| formula | symmetry | method | refractive index at 589 nm (across c) | refractive index at 589 nm (along c) |
|---|---|---|---|---|
| RbCoBr4 | I41/amd | r2SCAN+U+rVV10 shifted to the HSE06 gap | 2.11 | 2.55 |